Computed values

[PBEsol + spin-orbit coupling] cubic Sr2Ca6Ir intermetallic (Fm-3m): resistivity rise at 300 K = 0.35 % per K, resistivity at 77 K = 5.8 μΩ cm, resistivity of 8nm wire along best of three axes at 300 K = 61 μΩ cm, current weighted mean free path at 300 K = 12 nm, Drude lifetime at 300 K = 32 fs, electronic thermal conductivity by Wiedemann Franz at 300 K = 26 W/(m K)
[r2SCAN] hexagonal YRu3B2 (yttrium ruthenium boride) (P6/mmm): resistivity rise at 300 K = 0.37 % per K, resistivity at 77 K = 6.1 μΩ cm, resistivity of 8nm wire along best of three axes at 300 K = 29 μΩ cm, current weighted mean free path at 300 K = 3.3 nm, Drude lifetime at 300 K = 6.5 fs, electronic thermal conductivity by Wiedemann Franz at 300 K = 20 W/(m K)